Computed values

r2SCAN+rVV10 with HSE06 band edges predicts that cubic GaSb(100) covered by tetragonal Cs₂HgO₂(001) has a valence band lineup (film measured from the substrate) of -3.13 eV and a conduction band lineup (film measured from the substrate) of -0.337 eV.

r2SCAN+rVV10 with HSE06 band edges predicts that hexagonal MoS₂(0001) covered by orthorhombic BaTiO₃(100) has a valence band lineup (film measured from the substrate) of -0.229 eV and a conduction band lineup (film measured from the substrate) of 1.84 eV.

r2SCAN+rVV10 with HSE06 band edges gives cubic ZrO₂(111) covered by trigonal HfS₂(0001) a valence band lineup (film measured from the substrate) of 0.514 eV and a conduction band lineup (film measured from the substrate) of -2.63 eV.

r2SCAN+rVV10 with HSE06 band edges predicts that orthorhombic LiC(011) covered by orthorhombic Y₃TaO₇(010), fit 2 has a valence band lineup (film measured from the substrate) of 0.0908 eV and a conduction band lineup (film measured from the substrate) of 0.513 eV.

r2SCAN+rVV10 with HSE06 band edges predicts that orthorhombic SiSe₂(010) covered by cubic CrN(100) has a valence band lineup (film measured from the substrate) of 1.44 eV and a conduction band lineup (film measured from the substrate) of 0.398 eV.

r2SCAN+rVV10 with HSE06 band edges predicts that R-3m KLaS2(10-14) on P63/mmc MoSe2(0001), fit 2 has a valence band lineup (film measured from the substrate) of -0.275 eV and a conduction band lineup (film measured from the substrate) of 1.77 eV.

r2SCAN+rVV10 with HSE06 band edges gives cubic HoN(100) covered by tetragonal AlGaAs₂(100) [zincblende (110)] (remark: 4f levels left out) a valence band lineup (film measured from the substrate) of 0.514 eV and a conduction band lineup (film measured from the substrate) of 1.43 eV.

r2SCAN+rVV10 with HSE06 band edges predicts that rhombohedral SrCN₂(112̄0) covered by monoclinic ZnWO₄(010) has a valence band lineup (film measured from the substrate) of -2.08 eV and a conduction band lineup (film measured from the substrate) of -2.14 eV.

r2SCAN+rVV10 with HSE06 band edges gives cubic MgTe₂(100) covered by rhombohedral Bi₂Se₃(0001) a valence band lineup (film measured from the substrate) of -0.278 eV and a conduction band lineup (film measured from the substrate) of -1.80 eV.

r2SCAN+rVV10 with HSE06 band edges predicts that cubic Ge(110) covered by orthorhombic Sb₂Se₃(101), fit 3 has a valence band lineup (film measured from the substrate) of -0.974 eV and a conduction band lineup (film measured from the substrate) of -0.304 eV.

r2SCAN+rVV10 with HSE06 band edges predicts that cubic GeTe(100) covered by cubic Mg₃NF₃(100), fit 2 has a valence band lineup (film measured from the substrate) of -3.30 eV and a conduction band lineup (film measured from the substrate) of 1.90 eV.

r2SCAN+rVV10 with HSE06 band edges gives C2/m HgCdO2(100) on I41/amd YVO4(100) a valence band lineup (film measured from the substrate) of 1.26 eV and a conduction band lineup (film measured from the substrate) of -1.34 eV.

r2SCAN+rVV10 with HSE06 band edges gives hexagonal WSe₂(0001) covered by rhombohedral CuInO₂(112̄0) a valence band lineup (film measured from the substrate) of 0.101 eV and a conduction band lineup (film measured from the substrate) of 0.372 eV.

r2SCAN+rVV10 with HSE06 band edges gives P-3m1 MgCl2(0001) on Pnnm InS(101) a valence band lineup (film measured from the substrate) of -3.57 eV and a conduction band lineup (film measured from the substrate) of 1.55 eV.

r2SCAN+rVV10 with HSE06 band edges predicts that orthorhombic PbZrO₃(001) covered by tetragonal SnF₄(001) has a valence band lineup (film measured from the substrate) of -4.52 eV and a conduction band lineup (film measured from the substrate) of -2.51 eV.

r2SCAN+rVV10 with HSE06 band edges gives rhombohedral CuInO₂(011̄2) covered by cubic KHgF₃(100) a valence band lineup (film measured from the substrate) of -1.04 eV and a conduction band lineup (film measured from the substrate) of -0.556 eV.

r2SCAN+rVV10 with HSE06 band edges predicts that cubic Cu₂O(110) covered by monoclinic HfSe₃(101̄), fit 2 has a valence band lineup (film measured from the substrate) of 0.447 eV and a conduction band lineup (film measured from the substrate) of -0.679 eV.

r2SCAN+rVV10 with HSE06 band edges predicts that tetragonal SnO₂(101) covered by rhombohedral CaPtF₆(112̄0) has a valence band lineup (film measured from the substrate) of -0.787 eV and a conduction band lineup (film measured from the substrate) of 1.01 eV.

r2SCAN+rVV10 with HSE06 band edges gives cubic Ge(100) covered by tetragonal KN₃(112), fit 2 a valence band lineup (film measured from the substrate) of -3.39 eV and a conduction band lineup (film measured from the substrate) of 1.46 eV.

r2SCAN+rVV10 with HSE06 band edges predicts that tetragonal Ba₄As₂O(001) covered by rhombohedral NaYS₂(0001), fit 2 has a valence band lineup (film measured from the substrate) of -2.59 eV and a conduction band lineup (film measured from the substrate) of -0.542 eV.

r2SCAN+rVV10 with HSE06 band edges gives cubic Cu₃TaS₄(110) covered by orthorhombic BiGaO₃(001) a valence band lineup (film measured from the substrate) of -1.63 eV and a conduction band lineup (film measured from the substrate) of -1.53 eV.

r2SCAN+rVV10 with HSE06 band edges gives R-3m NaRhO2(10-14) on Fd-3m Si(100) a valence band lineup (film measured from the substrate) of -0.616 eV and a conduction band lineup (film measured from the substrate) of 1.52 eV.

r2SCAN+rVV10 with HSE06 band edges gives cubic InP(110) covered by cubic NaBr(110), fit 2 a valence band lineup (film measured from the substrate) of -2.24 eV and a conduction band lineup (film measured from the substrate) of 1.72 eV.

r2SCAN+rVV10 with HSE06 band edges gives C2/m BaBiO3(111) on F-43m InAs(110), fit 2 a valence band lineup (film measured from the substrate) of -0.477 eV and a conduction band lineup (film measured from the substrate) of -0.180 eV.